First-principles data

Compound & Space group & Case & Functional & Remark & Result \\
\hline
β-Si3N4(0001) with 6.0 Cl and 6.0 NH per nm² & - & surface N atom (bonded to 3 Si; 1.7 Å below the surface's top heavy atom; one of 3 alike) & r²SCAN ΔSCF on r²SCAN+rVV10 geometries & its lab check passed, but had no case like this & core-level N 1s binding energy (from the vacuum level, calibrated to one measured line) 402.64 eV; core-level N 1s binding-energy shift (relative to the substrate's own line) -0.02 eV; initial-state part of the N 1s shift (relative to the substrate's own line) -0.25 eV; final-state (screening) part of the N 1s shift (relative to the substrate's own line) 0.23 eV \\
the reaction cyclo[C(CHCH3)CHCHCHCHCH]* → cyclo[C(CHCH2)CHCHCHCHCH]* + H* on Mo(321) & - & - & RPBE//rev-vdW-DF2 & - & activation barrier from the adsorbed reactant 0.41 eV \\
a 4-layer stack of MoSe2 in AbA CaC AbA BcB stacking & - & sites lettered from the bottom, anions in capitals & rev-vdW-DF2 with spin-orbit coupling & not checked against measurements & valence band maximum relative to the vacuum above (at Γ) -5.285 eV; share of the valence band maximum on layer 1 from the bottom 5 %; share of the valence band maximum on layer 2 from the bottom 27 %; share of the valence band maximum on layer 3 from the bottom 48 %; share of the valence band maximum on layer 4 from the bottom 19 %; conduction band minimum relative to the vacuum above (at 0.56 of the way from Γ to K) -4.369 eV \\
Se-for-W substitution in a suspended 2H Janus WSSe monolayer & - & - & dielectric-dependent range-separated hybrid r²SCAN & - & most stable charge with Fermi level in mid gap 0.00 e; highest stable charge 1 e; lowest stable charge -1 e \\
the gas-phase dissociation MoO2(NH2)2 → MoO2(NH2) + NH2 & - & - & CCSD(T)//ωB97X-D3(BJ) & not checked against measurements; some of this molecule's thresholds have a large triples correction & bond dissociation energy at 0 K 3.76 eV \\
O interstitial in low-density amorphous InGaZnO$_4$ (4.75 g/cm³) & - & at a site where it rests at charge 0 as a peroxide ion, with O bonded to Ga at 1.94 Å, Zn at 2.21 Å, and O bonded to Ga at 2.05 Å, In at 2.21 Å & HSE06 (relaxed in HSE06) & a learned potential made the glass; not checked against measurements, and a related check on crystals missed; the RPA puts such levels lower in energy; one site in one model; includes a lasting rearrangement of the glass & transition level below conduction band (0/-2) 1.34 eV \\
the gas-phase reaction SiCl3(OiPr) → SiHCl3 + Me2CO & - & - & transition-state theory on CCSD(T)//PBE0-D3(BJ) & not checked against measurements & log10 of the high-pressure rate constant in s⁻¹ (200 °C) -20.3; log10 of the high-pressure rate constant in s⁻¹ (300 °C) -14.5; log10 of the high-pressure rate constant in s⁻¹ (400 °C) -10.3 \\
α-cristobalite SiO$_2$(101) slab terminated by 4.9 single Si–OH groups per nm² of surface & - & etch step (*O)3SiH + HCl(g) → (*O)2SiHCl + *OH (HCl breaking the Si-O back bond), simulation cell of 1.63 nm² & r²SCAN+rVV10 & - & highest occupied level of the slab (before the step, relative to vacuum) -8.08 eV; lowest unoccupied level of the slab (before the step, relative to vacuum) -1.38 eV; change in the cell's outward dipole (at the transition state, from the surface before the step) -0.24 e Å \\
HfSiO4 & I41/amd & P on Si's site next to a vacancy of Hf, charge -1, C1 symmetry, local vibrational mode: the highest of 2 found about its light atoms, mainly a stretch of O-P & RPBE at r²SCAN's lattice & its lab check passed, but had no case like this; further local modes may be missing; may lie within the host's longitudinal optical band & harmonic wavenumber 1157 cm-1 \\
V_O filled by one H in amorphous In-Ga-O, In:Ga = 1:1 & - & averaged over 6 sites with neighbourhood 1 In + 2 Ga & HSE06 hybrid DFT & a learned potential made the glass; not checked against measurements & reaction energy per H of filling the vacancy from H2 gas (negative if favourable) (charge +2 when empty and +1 when filled, Fermi level at the conduction band minimum) -0.03 eV \\
NbO(OH) + OH dissociation channel of the isolated NbO(OH)$_2$ molecule & - & - & PBE0-D3(BJ)//ωB97X-D3(BJ) & not checked against measurements & bond dissociation energy at 0 K 5.20 eV \\
monoclinic hafnium(IV) oxide & - & hydrogen–oxygen defect pair (H$_\text{i}$–O$_\text{i}$), most stable configuration of each charge state & DD-r²SCAN & the pair may not be bound; not checked against measurements & relaxation volume (charge +2, Fermi level at the valence band top) 8.2 Å³; relaxation volume (charge +2, Fermi level at the conduction band bottom) 10.7 Å³ \\
clean Cu(111) surface & - & benzenethiol adsorbed, A = 0.88 nm² per cell & rev-vdW-DF2//r²SCAN+rVV10 & this method missed its lab check on desorption & molecular adsorption energy (negative if bound) -0.87 eV \\
aluminium & Fm$\bar{3}$m & N_i-S_Al defect pair (S off-center), 108-atom host supercell & PBEsol on rescaled r²SCAN geometries & not checked against measurements; takes r2SCAN's k-mesh correction, which is too large for this functional; may include binding to the vacancy beside S & binding energy (of the most stable configuration found, positive if they attract) 0.371 eV \\
heavily tellurium-doped silicon (Fd-3m, 3.12% of sites substituted, 1.5×10²¹ cm⁻³) & - & periodic neutral impurities, r2SCAN lattice of the undoped host & r2SCAN meta-GGA & the same calculation in HSE06 missed its lab check & change from spin-orbit coupling in the optical effective mass (undoped host with as many electrons in rigid bands) 0.0 % \\
4H-carborundum & - & chlorine–phosphorus defect pair (ClC–PC), 4H polytype, charge -1, C1 symmetry, local vibrational mode: the highest of 2, in a phonon gap & r2SCAN meta-GGA & its lab check passed, but had no case like this & isotope shift of the harmonic wavenumber (³⁰Si in place of ²⁸Si at a Si 2.09 Å from the defect's P) -4.0 cm-1 \\
CH$_2$CHCHCH(ads) → CHCHCHCH(ads) + H(ads) on Al-terminated θ-phase CuAl$_2$(001) & - & - & rev-vdW-DF2 & this method missed its lab check & activation barrier from the adsorbed reactant 1.33 eV \\
face-centered cubic gold & - & substitutional gallium atom (GaAu) & DFT (PBEsol) & this method missed its lab check & isotropic principal value of the elastic dipole (positive if it expands the crystal) -1.1 eV \\
gaseous SeI & - & name: selenium monoiodide & ωB97M-V without VV10//ωB97X-D3(BJ) & - & dipole moment 0.23 D \\
reaction NH* + O* → OH* + N* on Si-terminated Mo$_3$Si(110) & - & - & RPBE//rev-vdW-DF2 & not checked against measurements & reaction energy (each species adsorbed separately) 0.46 eV \\
Si_3≡C• defect near the interface of SiO$_2$ on the polar faces of 4H-SiC & - & 0.8 Å into the 4H-SiC from interface 2, the C face, (000-1), of 4H-SiC against SiO2, total charge 0, reaction: C-F + H2O → C-OH + HF & HISS & one path at one site in one model; the reactants have a lower arrangement; not checked against measurements & energy of the initial state relative to the neutral passivated site alone and H2O in the gas -0.02 eV \\
O at an interstitial site in amorphous In-Zn oxide (In:Zn = 5:1 at. ratio) & - & peroxide dumbbell when relaxed at charge 0, O–In 2.11/2.27 Å at one end, O–Zn 2.15 Å and O–In 2.23/2.23 Å at the other & DD-PBE0 & a learned potential made the glass; not checked against measurements, and a related check on crystals missed; a single hole may be bound too weakly; one site in one model & effective correlation energy U -1.42 eV \\
reaction HfOI$_2$(g) + e⁻ → HfOI⁺(g) + I⁻(g) + e⁻ & - & - & PBE0-D3(BJ)//ωB97X-D3(BJ) & not checked against measurements & thermochemical threshold energy at 0 K 8.07 eV \\
H at an interstitial site in amorphous In-Zn oxide (In:Zn = 1:2 at. ratio) & - & site-averaged, E$_F$ at the CBM, relative to ½H$_2$ & DD-PBE0 & a learned potential made the glass; not checked against measurements; some of its traps are shallow in r2SCAN, and may ionise in a larger cell & formation energy (charge -1) 0.60 eV; formation energy (charge -1, counting only the hydride at -1) 0.95 eV \\
Si-substituted Pca2₁ ZrO$_2$, 3.12% of cation sites & - & cell relaxed to zero stress, single Zr$_{31}$SiO$_{64}$ SQS, all units switched together through Pbcm, oxygen penetrating the cation planes & r²SCAN+rVV10 & - & volume per cation site (at the transition state) 33.05 Å³; calculated band gap (at the transition state) 4.30 eV \\
alpha-aluminum(III) oxide & - & beryllium atom occupying an aluminum lattice site (BeAl), most stable configuration of each charge state & HSE06 hybrid DFT & not checked against measurements & relaxation volume (charge +1, Fermi level at the valence band top) 1.7 Å³; relaxation volume (charge +1, Fermi level at the conduction band bottom) 9.9 Å³ \\
gas-phase reaction SiH3(OH) → SiH3 + OH & - & - & a collision-limit estimate on ωB97M(2)//PBE0-D3(BJ) & not checked against measurements & log10 of an upper bound on the high-pressure rate constant in s⁻¹ (200 °C) -39.4; log10 of an upper bound on the high-pressure rate constant in s⁻¹ (300 °C) -29.4; log10 of an upper bound on the high-pressure rate constant in s⁻¹ (400 °C) -22.5 \\
scission of surface-bound CHC(O)CHCO into surface-bound OCCHCO and CH on Co(0001) & - & - & rev-vdW-DF2 & - & C-C distance in the transition state (breaking bond) 1.80 Å; magnitude of the transition state's imaginary frequency (rigid slab) 321 cm-1; net Bader charge on the adsorbate in the transition state -1.53 e; zero-point correction to the forward barrier -0.04 eV \\
hexagonal La2O3 & P-3m1 & vacancy of La next to a vacancy of O, charge -1, on the O site with 4 La at 2.37 to 2.45 Å & r2SCAN meta-GGA & such values missed their lab check & initial-state O 1s binding-energy shift from the perfect crystal (one atom 4.2 Å from the defect's centre) -0.40 eV \\
H-saturated Si(100)-2×1 (two H per dimer, one on each Si) & - & band of the symmetric C-H stretch of CH3 bonded to Si (3 modes per cell) at the reacting site after the step Si-H* + SiMe3(NMe2) → Si-SiMe3* + HNMe2, in-plane cell area of 1.2 nm² & DFT (PBEsol) & the product may have lower forms & mean length of the stretching bonds 1.104 Å \\
free-standing wurtzite (P6_3mc) ZnO(0001) slab with 2 cation layers & - & 2×2 lateral cell of 36 Å², positive face decorated with OH⁻ and negative face with H⁺, 2 per face per cell & one-shot HSE06 on r²SCAN+rVV10 orbitals and geometries & not checked against measurements & surface energy (mean of both faces, relative to the crystal and free H2O at 0 K) 0.42 J/m²; energy relative to the bulk wurtzite (P63mc) phase and free H2O at 0 K 236.0 meV per cation \\
aqueous [CrF2(OH)(H2O)3] & - & octahedral, quartet & ωB97M-V/SMD//B3LYP-D4 with no outer waters & - & Wiberg bond order from Cr to F 0.45; Wiberg bond order from Cr to hydroxide 0.62; lowest Wiberg bond order from Cr to water 0.23; highest Wiberg bond order from Cr to water 0.29 \\